Q: What does r2SCAN+rVV10 give for the band of the rock of CH3 bonded to Si (mixed with the antisymmetric Si-C stretch of CH3 bonded to Si; the 2nd highest in wavenumber of 3 such; 2 modes per cell) at the reacting site before the step O-SiMe3* + AlCl3 → O-AlCl2* + SiMe3Cl (earlier: SiMe3(NMe2) binds at O-H and loses NMe2 as HNMe2) on α-cristobalite SiO2(101) with 4.9 single silanols per nm² (1.6 nm² cell) (remark: not checked against measurements)?
A: The infrared intensity (per cell, field normal to the surface) is 0.4 km/mol.